Computed values

r2SCAN+rVV10 run on α-cristobalite SiO2(101) with 4.9 single silanols per nm², reaction O-Zr(MeCp)2(OMe)* + NH3 → O-Zr(MeCp)2(NH2)* + MeOH (co-reactant's ligand exchange; following O-H* + Zr(MeCp)2Me(OMe) → O-Zr(MeCp)2(OMe)* + CH4; the grafted Zr is bonded to one O of the surface), 1.63 nm² cell (remark: not checked against measurements) finished: pre-reaction adsorption energy (negative = energetically favorable) = -0.53 eV, E(separated products) − E(separated reactants) = 0.79 eV, reaction energy ΔEr before product desorption, referenced to the separated reactants = -0.11 eV, ΔE_des (gaseous product) = 0.89 eV